Calculations on SnPtS2TeSe (space group Pm) with PBE+D3(BJ) yield an electronic density of states near the Fermi level (within about 0.4 eV) of 0.252 states/eV per atom and a mixing energy relative to SnPtS2Se2 and SnPtS2Te2 in the P3m1 structure of 7.003 meV atom⁻¹.
With DFT-PBEsol, we obtain for the point defect Ir_Rh in B2 YRh (space group Pm-3m) (6.25% Ir) (remark: doubtful: the k-mesh, or the interpolation on it, may be too coarse) an electronic density of states near the Fermi level (within about 0.4 eV) of 0.448 states/eV per atom.
With DFT-PBEsol, we obtain for a neutral Hf vacancy in TiHfCN (space group R3m) (28-atom cell) an electronic density of states near the Fermi level (within about 0.4 eV) of 0.205 states/eV per atom.
Calculations on Fe3Co2Al (space group P4/mmm) with DFT-PBEsol yield an electronic density of states near the Fermi level (within about 0.4 eV) of 0.860 states/eV per atom, a spin polarization ratio near the Fermi energy of -56.43 % and a maximum atom-resolved spin moment of 2.711 μ_B.
With DFT-r2SCAN, we obtain for the point defect Ga_Ir in Sr3CdIrO6 (space group R-3c) (1 in 4) (remark: doubtful) an electronic density of states near the Fermi level (within about 0.4 eV) of 0.231 states/eV per atom and a spin polarization ratio near the Fermi energy of -79.27 %.
With DFT (LDA), we obtain for BaSrRuO4 (space group I4mm) an electronic density of states near the Fermi level (within about 0.4 eV) of 0.478 states/eV per atom.
Calculations on the point defect As_Si (site 1 of 2) in TaTi3Si4 (space group Pmmm) (1 in 16) with SCAN yield an electronic density of states near the Fermi level (within about 0.4 eV) of 0.529 states/eV per atom.
With DFT-PBE, we obtain for Sr2Co2O5 (space group P4/mmm) (remark: doubtful) an electronic density of states near the Fermi level (within about 0.4 eV) of 0.539 states/eV per atom and a spin polarization ratio near the Fermi energy of -82.22 %.
Calculations on the point defect Zn_Pd in TiPdAlAs (space group Pmn21) (25% Zn) with DFT-PBEsol yield an electronic density of states near the Fermi level (within about 0.4 eV) of 0.743 states/eV per atom.
Calculations on MoAl5 (space group R-3c) with AM05 yield an electronic density of states near the Fermi level (within about 0.4 eV) of 0.253 states/eV per atom.
Calculations on hexagonal close-packed zirconium with DFT (LDA) yield an electronic density of states near the Fermi level (within about 0.4 eV) of 1.088 states/eV per atom.
With r2SCAN+SOC, we obtain for a 2D sheet of NbW2S6 an electronic density of states near the Fermi level (within about 0.4 eV) of 0.293 states/eV per atom.